Simulation summary

| compound | symmetry | method | calculated bandgap energy [eV] |
|---|---|---|---|
| Ba$_{3}$Sc$_{2}$O$_{5}$Te | P4/mmm, No. 123 | DFT-HSE06 | 2.7 |
| Ba$_{2}$Ca$_{2}$As$_{2}$O | I4/mmm, No. 139 | DFT-HSE06 | 1.1 |
| CdSbP | I2$_{1}$2$_{1}$2$_{1}$, No. 24 | DFT-HSE06 | 0.5 |
| α-Fe$_{6}$Ga$_{5}$ | - | DFT-r2SCAN | 0.0 |